DFT results

Formula	Symmetry	System	Theory	Remark	Result
beta-Ga2O3	C2/m	Si on Ga's site next to interstitial O, in its lowest form at each charge	HSE06	not checked against measurements	relaxation volume (charge -1, Fermi level at the valence band top) 6.3 Å³; relaxation volume (charge -1, Fermi level at the conduction band bottom) -1.2 Å³; slope of the formation energy with tensile biaxial strain in the (001) plane (charge -1, Fermi level at the valence band top) -105 meV/%; slope of the formation energy with tensile strain under uniaxial stress along [100] (charge -1, Fermi level at the valence band top) -3 meV/%
cubic GaP	-	interstitial chlorine atom, in the lowest form on its migration path	r²SCAN	a rival form or path lies close; not checked against measurements	relaxation volume (charge +1, Fermi level at the valence band top) 24.7 Å³; relaxation volume (charge +1, Fermi level at the conduction band bottom) 21.6 Å³
diamond cubic Si	Fd-3m	complex formed by substitutional bismuth and an interstitial hydrogen atom, in its lowest form at each charge	r²SCAN	-	relaxation volume (charge 0) 17.2 Å³; slope of the formation energy with tensile biaxial strain in the (001) plane (charge 0) -131 meV/%; slope of the formation energy with tensile strain under uniaxial stress along [110] (charge 0, minimum over orientations) -69 meV/%; slope of the formation energy with tensile strain under uniaxial stress along [110] (charge 0, maximum over orientations) -55 meV/%
L12 Al3Sc	-	nickel dopant on a scandium site	PBEsol	not checked against measurements	relaxation volume -4.6 Å³; slope of the formation energy with tensile biaxial strain in the (001) plane (minimum over orientations) 19 meV/%; slope of the formation energy with tensile biaxial strain in the (001) plane (maximum over orientations) 86 meV/%; slope of the formation energy with tensile strain under uniaxial stress along [100] (minimum over orientations) -20 meV/%; slope of the formation energy with tensile strain under uniaxial stress along [100] (maximum over orientations) 35 meV/%